Simulation summary

Calculations on a neutral Ti vacancy (site 2 of 2) in Ti3InS6 (P-3m1) (30-atom cell, from the pure elements) with PET-OMat-S (machine-learned potential) (remark: doubtful: it includes the strain energy of another functional's geometry) yield a formation energy of 3.26 eV.